DFT results

We ran TASK on r²SCAN+rVV10 geometries on γ-InSe:Br (R3m) with 6.25% of Se replaced by Br (1.1 × 10^21 cm^-3) (layered bulk, periodic neutral impurities, site with 3 In neighbors in the layer's upper half (z), cell held at the host r2SCAN+rVV10 lattice, point group 3m at the dopant, SOC neglected) (remark: not checked against measurements; another form is close in energy, and other methods may prefer it; its carriers are neither clearly free nor bound) and found that its share of the conduction band edge on Br is 2.5 % and its spin splitting of the conduction band edge (minority minus majority) is -0.084 eV.
We ran LAK on r²SCAN+rVV10 geometries on bromine-doped 2H-MoTe2 (P63/mmc) at a doping level of 4.1×10²⁰ atoms/cm³ (1.56% Te-site substitution) (layered bulk, q = 0 dopants in a periodic supercell, cell fixed at the host r2SCAN+rVV10 lattice, dopant site 3m, spin-orbit coupling not included) (remark: not checked against measurements; another form is close in energy, and other methods may prefer it) and found that its share of the conduction band edge on Br is 1.0 % and its spin splitting of the conduction band edge (minority minus majority) is 0.023 eV.